BN (F-43m), Co on B's site, in its lowest form at each charge / DD-r2SCAN (remark: the spin is unsure; not checked against measurements) / defect relaxation volume for q = 0 8.5 Å3 / lower bound over defect orientations of the formation energy change per unit tensile biaxial strain in the (001) plane, defect charge 0 -437 meV/% / maximum dE_f/dε over defect orientations for biaxial tensile strain in the (001) plane, charge state 0 -294 meV/% / lowest slope of formation energy vs. tensile strain among defect orientations, uniaxial stress along [110], charge 0 -220 meV/% / maximum ∂E_form/∂ε over orientations, uniaxial tension along [110] with lateral relaxation, charge state 0 -148 meV/%
hcp Ru (P63/mmc), Pd on Ru's site / DFT-PBEsol (remark: this method missed its lab check) / relaxation volume 1.0 Å3 / rate of change of formation energy with (001) in-plane biaxial tensile strain -22 meV/% / formation energy change per unit tensile strain under [100] uniaxial stress -8 meV/%